DFT results

[r²SCAN+rVV10] C10H15N5O4 in P21: 46 component of the elastic stiffness tensor in Voigt notation = -7.2 GPa
[r2SCAN] monoclinic CoFeP4 in P2/m, no. 10: 11 component of the elastic stiffness tensor in Voigt notation = 406 GPa, 12 component of the elastic stiffness tensor in Voigt notation = 138 GPa, 13 component of the elastic stiffness tensor in Voigt notation = 71.7 GPa, 22 component of the elastic stiffness tensor in Voigt notation = 241 GPa, 23 component of the elastic stiffness tensor in Voigt notation = 41.7 GPa, 33 component of the elastic stiffness tensor in Voigt notation = 461 GPa
[r2SCAN] LaRuGa2 in Pnma: 11 component of the elastic stiffness tensor in Voigt notation = 177 GPa, 12 component of the elastic stiffness tensor in Voigt notation = 74.3 GPa, 13 component of the elastic stiffness tensor in Voigt notation = 82.7 GPa, 22 component of the elastic stiffness tensor in Voigt notation = 157 GPa, 23 component of the elastic stiffness tensor in Voigt notation = 76.6 GPa, 33 component of the elastic stiffness tensor in Voigt notation = 138 GPa
[r²SCAN+rVV10] monoclinic C9H10O3 in P2_1, no. 4: 11 component of the elastic stiffness tensor in Voigt notation = 25.9 GPa, 12 component of the elastic stiffness tensor in Voigt notation = 10.5 GPa, 13 component of the elastic stiffness tensor in Voigt notation = 9.9 GPa, 22 component of the elastic stiffness tensor in Voigt notation = 15.0 GPa, 23 component of the elastic stiffness tensor in Voigt notation = 7.4 GPa, 33 component of the elastic stiffness tensor in Voigt notation = 21.9 GPa
[r2SCAN] KCN in Pmmn: 11 component of the elastic stiffness tensor in Voigt notation = 27.7 GPa, 12 component of the elastic stiffness tensor in Voigt notation = 3.8 GPa, 13 component of the elastic stiffness tensor in Voigt notation = 20.2 GPa, 22 component of the elastic stiffness tensor in Voigt notation = 35.8 GPa, 23 component of the elastic stiffness tensor in Voigt notation = 5.5 GPa, 33 component of the elastic stiffness tensor in Voigt notation = 40.0 GPa
[r2SCAN] Cu2ZnO4 in I41/a: 11 component of the elastic stiffness tensor in Voigt notation = 261 GPa, 12 component of the elastic stiffness tensor in Voigt notation = 97.0 GPa, 13 component of the elastic stiffness tensor in Voigt notation = 89.6 GPa, 33 component of the elastic stiffness tensor in Voigt notation = 242 GPa, 44 component of the elastic stiffness tensor in Voigt notation = 57.1 GPa, 66 component of the elastic stiffness tensor in Voigt notation = 29.2 GPa
[r2SCAN] monoclinic PtY3Si3 in C2/m, no. 12: 46 component of the elastic stiffness tensor in Voigt notation = 10.4 GPa
[r²SCAN+U] tetragonal Ni2Mg5CuO8 in P4/mmm, no. 123: 11 component of the elastic stiffness tensor in Voigt notation = 312 GPa, 12 component of the elastic stiffness tensor in Voigt notation = 112 GPa, 13 component of the elastic stiffness tensor in Voigt notation = 130 GPa, 33 component of the elastic stiffness tensor in Voigt notation = 260 GPa, 44 component of the elastic stiffness tensor in Voigt notation = 125 GPa, 66 component of the elastic stiffness tensor in Voigt notation = 129 GPa
[r²SCAN+U] monoclinic Mn3BaO6 in C2/m, no. 12: 11 component of the elastic stiffness tensor in Voigt notation = 191 GPa, 12 component of the elastic stiffness tensor in Voigt notation = 83.5 GPa, 13 component of the elastic stiffness tensor in Voigt notation = 66.7 GPa, 22 component of the elastic stiffness tensor in Voigt notation = 233 GPa, 23 component of the elastic stiffness tensor in Voigt notation = 94.5 GPa, 33 component of the elastic stiffness tensor in Voigt notation = 319 GPa
[r2SCAN] monoclinic Zr5HfN5 in C2/m, no. 12: 11 component of the elastic stiffness tensor in Voigt notation = 398 GPa, 12 component of the elastic stiffness tensor in Voigt notation = 160 GPa, 13 component of the elastic stiffness tensor in Voigt notation = 135 GPa, 22 component of the elastic stiffness tensor in Voigt notation = 398 GPa, 23 component of the elastic stiffness tensor in Voigt notation = 160 GPa, 33 component of the elastic stiffness tensor in Voigt notation = 394 GPa
[r2SCAN] tetragonal Zn2Ir4ZrGe in P4/mmm, no. 123: 11 component of the elastic stiffness tensor in Voigt notation = 339 GPa, 12 component of the elastic stiffness tensor in Voigt notation = 164 GPa, 13 component of the elastic stiffness tensor in Voigt notation = 200 GPa, 33 component of the elastic stiffness tensor in Voigt notation = 290 GPa, 44 component of the elastic stiffness tensor in Voigt notation = 91.9 GPa, 66 component of the elastic stiffness tensor in Voigt notation = 137 GPa
[r2SCAN] YMgO in Cmce: 11 component of the elastic stiffness tensor in Voigt notation = 92.8 GPa, 12 component of the elastic stiffness tensor in Voigt notation = 28.5 GPa, 13 component of the elastic stiffness tensor in Voigt notation = 20.1 GPa, 22 component of the elastic stiffness tensor in Voigt notation = 129 GPa, 23 component of the elastic stiffness tensor in Voigt notation = 44.9 GPa, 33 component of the elastic stiffness tensor in Voigt notation = 130 GPa